Calculated properties

crystal & space group & case & functional & theoretical band gap [eV] & experiment \\
\hline
ZnBeS2 & Pna21 & start: r²SCAN & GW (G0W0@r2SCAN) & 5.25 & - \\
GeTe & Pnma & - & HSE06 with spin-orbit coupling & 0.47 & GeTe (R3m): optical gap 0.5 eV \\